Computed values

At the r²SCAN level, the (130) surface of C1 Si1 Zr3 (#63) shows a work function φ of 3.90 eV.